When Co2Pd2PtMn4 intermetallic in C2/m is calculated with PBEsol, the cell volume per atom is 13.0 Å³/atom. We ran optB88-vdW on K4W2OCl10 in Fmmm and found that its electronic DOS in a window of about ±0.4 eV centered on the Fermi energy is 0.617 states/eV per atom. We ran PBEsol on CoNi5 intermetallic in P-6m2 and found that its c13 is 135.4 GPa, its c33 is 418.3 GPa, its c44 is 69.67 GPa, its highest spin magnetic moment among all atomic sites is 1.723 μB, its ν_VRH is 0.318 and its longitudinal sound velocity v_l (polycrystalline) is 6.204 km/s. We ran PBEsol+DMFT on Se substituting for Te in Nb3Te in Pm-3n (25% Se) and found that its highest long-lived on-site d-electron moment in the paramagnetic (PM) phase is 0.071 μB and its maximum instantaneous local moment of a d shell is 1.734 μB. We ran LDA on the (110) surface of calcium tin selenide (Ca3SnSe4) in P4/mmm (8.8-Å-thick slab) (remark: doubtful: it includes the strain energy of another functional's geometry) and found that its specific surface energy is 0.55 J/m2. When a V_Al^× center (next to 4 Al, 2 Mo, 6 Ni and 2 Ti) in TiMoNi2Al4 intermetallic in Pmm2 (supercell of 32 atoms) is calculated with r2SCAN, the electronic DOS in a window of about ±0.4 eV centered on the Fermi energy is 0.629 states/eV per atom. When AgP2F12 in P-1 is calculated with HSE06+D3(BJ), the electronic DOS in a window of about ±0.4 eV centered on the Fermi energy is 0.179 states/eV per atom. When the (010) surface of InGa3N2As2 in Cm (9.0 Å film) is calculated with HSE06, the conduction band minimum below the vacuum level is 4.39 eV. When KGa intermetallic in Pnma is calculated with MACE-MPA-0 (machine-learned potential), the cell volume per atom is 37.1 Å³/atom. When an In_Sn center in RuSn2 intermetallic in I4/mcm (1-in-16 replacement) is calculated with HSE06, the electronic DOS in a window of about ±0.4 eV centered on the Fermi energy is 0.477 states/eV per atom. We ran MACE-MPA-0 (machine-learned potential) on Si substituting for C in Sc4C2SSe in P-6m2 (1 in 8) and found that its ΔE_sub is 1.51 eV. When an O_i^× center in titanium tin oxide (Ti6Sn2O) in P-3m1 (27 atoms per supercell, pure elements as reference) is calculated with HSE06 (remark: doubtful: it includes the strain energy of another functional's geometry), the formation enthalpy is -3.21 eV. When a (0001)-cut slab of Ru4Co intermetallic (roughly 11 Å in thickness, a {111} face of the cubic parent, outermost ruthenium substituted with iron) is calculated with r2SCAN, the electronic DOS in a window of about ±0.2 eV centered on the Fermi energy is 1.431 states/eV per atom, the degree of spin polarisation around E_F is -32.66 % and the highest spin magnetic moment among all atomic sites is 3.185 μB. We ran HSE06 on Ca2SnSiO6 in C2/m and found that its average bond length from Sn to its 6 closest atoms is 2.055 Å and its average bond length from Si to its 6 closest atoms is 1.862 Å. When a V_Sn^× center (site 3 of 5) in Si1 Sn1 in Imm2 (Sn-rich case, periodic cell with 30 atoms) is calculated with PET-OMAD-S (machine-learned potential) (remark: doubtful: a label or description may not fit the structure that was computed), the formation enthalpy is 1.85 eV. When gold indium antimonide (Au3In4Sb2) in P3m1 is calculated with BEEF-vdW (remark: doubtful), the electronic DOS in a window of about ±0.4 eV centered on the Fermi energy is 0.358 states/eV per atom.